When the surface reaction SiCl₂N(CH₃)₂_ads → N(CH₃)₂_ads + SiCl₂_ads at the Si/Ti-terminated (0001) surface of Ti₅Si₃ is calculated with harmonic transition-state theory on optB88-vdW//rev-vdW-DF2 (remark: the same calculation in rev-vdW-DF2 missed its lab check on barriers; the program warned about an electronic state), the log10(k_f/s⁻¹) at 200 °C is 0.1, the log10(k_f/s⁻¹) at 300 °C is 2.6, the log10(k_f/s⁻¹) at 400 °C is 4.3 and the common logarithm of the rate constant of the back reaction in s⁻¹ per site, at 300 °C and unit coverages is 0.5. When the reaction MoCp(CO)2(NO)* → Mo(cyclo[CCHCHCHCH])(CO)2(NO)* + H* on Mo(110) precovered with 11.4 O per nm² (1.75 nm² surface supercell) is calculated with harmonic transition-state theory on RPBE//rev-vdW-DF2 (remark: the layer rearranges into a higher form than its reference, and a lower one may exist; the layer has a lower arrangement that the search missed; may be too fast, as any rise to the separated fragments isn't counted), the log10(k_f/s⁻¹) at 200 °C is 0.9, the log10(k_f/s⁻¹) at 300 °C is 3.1 and the log10(k_f/s⁻¹) at 400 °C is 4.6. When the reaction HI* → H* + I* on Ru(0001) precovered with 1.9 chd per nm² (1.59 nm² cell, chd: 1,3-cyclohexadiene) is calculated with harmonic transition-state theory on RPBE//rev-vdW-DF2 (remark: the saddle is mainly another motion than the bond's breaking; the reactant is unbound in this method, so this means little), the log10(k_f/s⁻¹) at 200 °C is 12.9, the log10(k_f/s⁻¹) at 300 °C is 12.9 and the log10(k_f/s⁻¹) at 400 °C is 12.9. When CCH₂CH₂CCCHCHC(a) → CCH₂CH₂C(a) + CCHCHC(a) on nitrogen-precovered iridium (111) at 3.9 N nm⁻² (1.03 nm² surface supercell) is calculated with harmonic transition-state theory on RPBE//rev-vdW-DF2, the log10(k_f/s⁻¹) at 200 °C is -4.1, the log10(k_f/s⁻¹) at 300 °C is -1.0, the log10(k_f/s⁻¹) at 400 °C is 1.1 and the common logarithm of the rate constant of the back reaction in s⁻¹ per site, at 300 °C and unit coverages is -0.7. We ran harmonic transition-state theory on RPBE//rev-vdW-DF2 on the reaction Al(CH₃)₃* → Al(CH₃)₂* + CH₃* on Al/Sc-terminated Al₃Sc(111) precovered with 4.3 N(CH₃)₂ per nm² (1.16 nm² surface supercell) (remark: the surface itself rearranges; the saddle has no imaginary mode on a rigid slab; the layer rearranges into a higher form than its reference, and a lower one may exist; the barrier may be too low, as DFT didn't follow the whole path; the reactant is unbound in this method, so this means little) and found that its log10(k_f/s⁻¹) at 200 °C is -5.9, its log10(k_f/s⁻¹) at 300 °C is -2.8 and its log10(k_f/s⁻¹) at 400 °C is -0.6. We ran harmonic transition-state theory on RPBE//rev-vdW-DF2 on the surface reaction CHCHCHCHCHCO_ads → CHCHCHCHCH_ads + CO_ads over Rh(100) and found that its log10(k_f/s⁻¹) at 200 °C is 9.3, its log10(k_f/s⁻¹) at 300 °C is 10.1, its log10(k_f/s⁻¹) at 400 °C is 10.7 and its common logarithm of the rate constant of the back reaction in s⁻¹ per site, at 300 °C and unit coverages is 2.1. We ran harmonic transition-state theory on rev-vdW-DF2 on the reaction N2H4* + CH3O* → CH3OH* + NH2NH* on Hf/N-terminated HfN(100) (remark: this method missed its lab check on barriers; a lower minimum lies just before the saddle) and found that its log10 of the forward rate constant in site⁻¹ s⁻¹ at 200 °C and unit coverages is 5.3, its log10 of the forward rate constant in site⁻¹ s⁻¹ at 300 °C and unit coverages is 6.5 and its log10 of the forward rate constant in site⁻¹ s⁻¹ at 400 °C and unit coverages is 7.4. We ran harmonic transition-state theory on rev-vdW-DF2 on the surface reaction CHNH₂_ads → NH₂_ads + CH_ads at the Al/Ru-terminated (110) surface of RuAl (remark: this method missed its lab check on barriers) and found that its log10(k_f/s⁻¹) at 200 °C is 9.4, its log10(k_f/s⁻¹) at 300 °C is 10.1, its log10(k_f/s⁻¹) at 400 °C is 10.7 and its common logarithm of the rate constant of the back reaction in s⁻¹ per site, at 300 °C and unit coverages is 3.3.